Calculated properties

With r²SCAN, we obtain for the (010) surface of Sr3Al4O9 [P-1] (ending in O over Al, from the bulk band edges) a valence band maximum below the vacuum level of 6.62 eV.

Calculations on the (010) surface of orthorhombic calcium zirconium oxide (outermost layer CaO, subsurface O, from the bulk band edges) with r²SCAN yield a valence band maximum below the vacuum level of 5.00 eV.

Calculations on the (001) surface of iron tellurate [P4<sub>2</sub>/mnm] (outermost layer FeO<sub>2</sub>, subsurface TeO<sub>2</sub>, from the bulk band edges) with HSE yield a valence band maximum below the vacuum level of 7.14 eV.

With r²SCAN, we obtain for the (001) surface of Nb2RuPtSn2 [I-42d] (ending in half a plane of RuPt over Nb2Sn2, from the bulk band edges) a valence band maximum below the vacuum level of 4.67 eV.